1. decomposition of adsorbed CCHCHCCC to adsorbed CCHCHCC and adsorbed atomic carbon on the Ru(10-11) surface: optB88-vdW//rev-vdW-DF2 (remark: the same calculation in rev-vdW-DF2 missed its lab check) forward activation barrier from the adsorbed reactant 1.28 eV
2. SiBr$_2$Cl(ads) → SiBrCl(ads) + Br(ads) on Si-terminated C54-phase TiSi$_2$(111): r²SCAN+rVV10//rev-vdW-DF2 (remark: the same calculation in rev-vdW-DF2 missed its lab check) forward activation barrier from the adsorbed reactant 0.13 eV
3. reaction Si(CH3)(N(C(CH3)(NCH3))(CH3))* → Me-amd* + SiCH3* on Cu(111), Me-amd: N,N'-dimethylacetamidinate: r²SCAN+rVV10//rev-vdW-DF2 (remark: the same calculation in rev-vdW-DF2 missed its lab check) forward activation barrier from the adsorbed reactant 0.40 eV
4. dissociation of NH$_2$N* into NHN* and H* on N-terminated ε-TaN(10-11): RPBE//rev-vdW-DF2 forward activation barrier from the adsorbed reactant 1.05 eV